Formula	Space group	System	Functional	Result	experiment
cubic ordered AlAs0.5P0.5	No. 216	-	HSE06@PBE	theoretical smallest valence-to-conduction band gap at the same k-point 2.086 eV	-
Pb2ZrTiO6	R3m	+0.5% biaxial strain in the (0001) plane	r²SCAN	electron band mass 1.51 m_e	-
monoclinic ordered AlTa0.5Nb0.5O4	No. 8	uniaxial [010] strain of -3%	GGA-PBEsol	cell parameter a 12.32 Å; b lattice parameter 3.664 Å; unit-cell parameter c 6.504 Å; calculated density 5.426 g/cc; mean nearest-neighbour distance 1.853 Å; shortest center-to-vertex distance in the Ta coordination polyhedron 1.815 Å	-
monoclinic copper cobalt tin sulfide (Cu2CoSnS4)	No. 5	-	GGA-PBE	calculated density 4.557 g/cc; mean nearest-neighbour distance 2.302 Å; cell parameter a 7.632 Å; b lattice parameter 10.83 Å; unit-cell parameter c 5.391 Å; lattice angle β of the conventional cell 134.9 °	Cu2CoSnS4 (tetragonal, I-42m): density 4.577 g/cm³ (calculated from lattice parameters, X-ray)
trigonal Ge2BiGaTe5	No. 156	-	rev-vdW-DF2	formation enthalpy -0.1 eV per atom	-
hexagonal TiMoSe2Te2	No. 187	ε_biax = -0.8% in the (0001) plane	PBE+D3(BJ)	DOS within ~0.2 eV of E_F 0.571 states/eV per atom; elastic strain energy 1.569 meV per atom; half-trace of the in-plane stress tensor (compression negative) -0.968 GPa	-
trigonal intermetallic BaMg2Bi2	No. 164	cell parameters taken from SrMg2Bi2	GGA-PBEsol	mean nearest-neighbour distance 3.005 Å; ⟨d⟩ from the Ba site to its 6 NNs 3.436 Å	-
zinc-blende FeN	F-43m	-2.4% biaxial strain in the (001) plane	PET-MAD-S 1.6 (machine-learned potential)	elastic strain energy 9.310 meV per atom; half-trace of the in-plane stress tensor (compression negative) -6.829 GPa	-
trigonal lanthanum yttrium oxide (LaYO3)	No. 156	-	GGA-PBEsol	elastic stiffness constant C33 151.9 GPa; elastic stiffness constant C44 72.10 GPa; polycrystalline Poisson's ratio ν (Hill average) 0.363; longitudinal wave velocity of the polycrystalline aggregate 5.459 km/s; S-wave velocity of the polycrystalline material 2.528 km/s; Debye temperature derived from elastic moduli 346.7 K	-
NaLiNb2O6	R3	-2.4% biaxial strain in the (0001) plane	PET-OMat-S (machine-learned potential)	V/N 12 Å3/atom	-
Nb2WRuO8	Cmm2	-	PET-OMat-S (machine-learned potential)	V/N 12 Å3/atom	-
hexagonal Ca2PBr	No. 187	-	LDA	B_0 40 GPa	-
orthorhombic scandium lutetium aluminum oxide (ScLuAl2O6)	No. 51	at 6 GPa	GGA-PBE	electron band mass 1.52 m_e	-
indium gallium telluride (InGa5Te6)	-	two-dimensional crystal	r2SCAN+D3(BJ)	ionization energy 5.3 eV	-
orthorhombic tantalum pentoxide (Ta2O5)	No. 65	biaxially strained by +4.5% in the (001) plane, cell otherwise fixed	GGA-PBE	mean nearest-neighbour distance 1.995 Å; shortest center-to-vertex distance in the O coordination polyhedron 1.946 Å; first-shell O bond distance (max.) 2.347 Å	-
orthorhombic Ca3AsSb	No. 25	-	GGA-PBE	V/N 37 Å3/atom	-